{"compound": "rhombohedral ordered GaAs₀.₆Sb₀.₄", "space_group": "R3m", "system": "+0.5% biaxial strain in the (0001) plane", "method": "DFT (PBE)", "out-of-plane strain normal to (0001) [%]": -0.236}
{"compound": "rhombohedral ordered CoGe₀.₂₅Si₀.₇₅", "space_group": "R3", "system": "+3% biaxial strain in the (0001) plane", "method": "DFT (PBEsol)", "out-of-plane strain normal to (0001) [%]": -2.110}
{"compound": "Ba3Sr3Mn2N6", "space_group": "P-6", "system": "+1.5% biaxial strain in the (0001) plane", "method": "DFT (PBEsol)", "out-of-plane strain normal to (0001) [%]": -1.012}
{"compound": "trigonal ZrPt₂Se₆", "space_group": "P3̄m1", "system": "-1.2% biaxial strain in the (0001) plane", "method": "rev-vdW-DF2", "out-of-plane strain normal to (0001) [%]": 1.377}
{"compound": "hexagonal YAuO₂", "space_group": "P6₃/mmc", "system": "+1.5% biaxial strain in the (0001) plane", "method": "DFT (PBE)", "out-of-plane strain normal to (0001) [%]": -0.978}
{"compound": "rhombohedral InGaO₃", "space_group": "R3̄", "system": "+2.4% biaxial strain in the (0001) plane", "method": "DFT (PBE)", "out-of-plane strain normal to (0001) [%]": -1.889}
{"compound": "PbHgTe2", "space_group": "R3m", "system": "+2.4% biaxial strain in the (0001) plane", "method": "r2SCAN+D3(BJ)", "out-of-plane strain normal to (0001) [%]": -2.277}
{"compound": "PbFe2TiO6", "space_group": "R3", "system": "+0.5% biaxial strain in the (0001) plane", "method": "DFT (PBEsol)", "out-of-plane strain normal to (0001) [%]": -0.496}
{"compound": "rhombohedral LiAlSn₂O₆", "space_group": "R3", "system": "+2.4% biaxial strain in the (0001) plane", "method": "DFT (PBEsol)", "out-of-plane strain normal to (0001) [%]": -1.459}
{"compound": "rhombohedral FePSe₃", "space_group": "R3̄", "system": "-1.5% biaxial strain in the (0001) plane", "method": "PBE+D3(BJ)", "remark": "doubtful", "out-of-plane strain normal to (0001) [%]": 2.757}
{"compound": "Mn2CoNiGe2", "space_group": "P-6m2", "system": "-1.5% biaxial strain in the (0001) plane", "method": "DFT (PBEsol)", "out-of-plane strain normal to (0001) [%]": 0.951}
{"compound": "trigonal Hf₅NbN₆", "space_group": "P3̄m1", "system": "-1% biaxial strain in the (0001) plane", "method": "DFT (r2SCAN)", "out-of-plane strain normal to (0001) [%]": 0.879}
{"compound": "trigonal VSSe", "space_group": "P3m1", "system": "-2% biaxial strain in the (0001) plane", "method": "PBE+D3(BJ)", "out-of-plane strain normal to (0001) [%]": 1.250}
{"compound": "hexagonal LaFeNi₄", "space_group": "P6̄m2", "system": "+2.25% biaxial strain in the (0001) plane", "method": "DFT (PBEsol)", "out-of-plane strain normal to (0001) [%]": -1.671}
{"compound": "YAlO3", "space_group": "R-3c", "system": "+1.5% biaxial strain in the (0001) plane", "method": "DFT (PBEsol)", "out-of-plane strain normal to (0001) [%]": -0.741}
{"compound": "α2-Ti₃Al", "system": "-0.75% biaxial strain in the (0001) plane", "method": "DFT (PBEsol)", "out-of-plane strain normal to (0001) [%]": 0.470}
{"compound": "InGaMgO4", "space_group": "R3m", "system": "-1.5% biaxial strain in the (0001) plane", "method": "DFT (PBEsol)", "out-of-plane strain normal to (0001) [%]": 1.438}
{"compound": "hexagonal Mn₃Fe₃Sn₂", "space_group": "P6̄m2", "system": "+1% biaxial strain in the (0001) plane", "method": "DFT (PBEsol)", "out-of-plane strain normal to (0001) [%]": -0.649}
{"compound": "rhombohedral NaNbN₂", "space_group": "R3̄m", "system": "+2% biaxial strain in the (0001) plane", "method": "DFT (r2SCAN)", "out-of-plane strain normal to (0001) [%]": -0.767}
{"compound": "trigonal GaAlPAs", "space_group": "P3m1", "system": "+0.5% biaxial strain in the (0001) plane", "method": "DFT (PBEsol)", "out-of-plane strain normal to (0001) [%]": -0.224}
{"compound": "hexagonal InNbC₂", "space_group": "P6₃mc", "system": "-1.5% biaxial strain in the (0001) plane", "method": "DFT (PBEsol)", "out-of-plane strain normal to (0001) [%]": 1.562}
{"compound": "CdHgSTe", "space_group": "P3m1", "system": "+1.6% biaxial strain in the (0001) plane", "method": "DFT (PBEsol)", "out-of-plane strain normal to (0001) [%]": -1.297}
{"compound": "C14 TiMn₂", "system": "+1% biaxial strain in the (0001) plane", "method": "DFT (PBE)", "out-of-plane strain normal to (0001) [%]": -0.926}
{"compound": "rhombohedral YCrO₃", "space_group": "R3̄c", "system": "-0.5% biaxial strain in the (0001) plane", "method": "DFT (PBE)", "out-of-plane strain normal to (0001) [%]": 0.464}